Calculated properties

With HSE06, we obtain for the (100) surface of MgLaIrGe2 (I-4m2) (12.5 Å film) a density of states within about 0.2 eV of the Fermi level of 0.346 states/eV per atom.
Calculations on a V_Pd[0] center (next to 3 Au and 9 Pd) in Au2Pd6Zr (C2/m) (36-atom supercell, referenced to the pure elements) with BEEF-vdW (remark: doubtful: it includes the strain energy of another functional's geometry) yield a defect formation energy of 1.07 eV.
Calculations on MgSe (R3m) with HSE06 yield a computed widest gap near the Fermi level of 3.633 eV and a computed gap between filled and empty levels of 3.633 eV. Experiment gives MgSe (zincblende, F-43m) a band gap of 4.0 eV.
With HISS, we obtain for a (100)-oriented surface of gamma-TeO2 (slab thickness = 10.7 Å) (remark: doubtful: it includes the strain energy of another functional's geometry) a surface energy of 0.64 J/m².
Calculations on a (010)-oriented surface of Ni5Ta2 (Ibam) (slab thickness = 10.9 Å) with PBEsol yield a surface energy of 2.67 J/m².
Calculations on a Se_Sb center (site 1 of 3) in Al8P2As3Sb3 (Cm) (sublattice concentration 1/12) with r²SCAN yield a lattice constant a of 26.80 Å, a lattice constant b of 4.103 Å, a lattice constant c of 7.099 Å, a mean distance from the doped site to its 4 nearest neighbours of 2.560 Å and a change in volume per atom of -0.894 %.
With PBEsol, we obtain for a Ni_Al center in Al2Pd5Y (Fmmm) (sublattice concentration 1/8) a substitution energy of 2.04 eV.
With SCAN+rVV10, we obtain for a S_Hg[0] center (next to 2 Cl) in Hg2K2SO3Cl4 (P2_1/m) (24-atom supercell, referenced to the pure elements) (remark: doubtful: it includes the strain energy of another functional's geometry) a defect formation energy of 2.74 eV.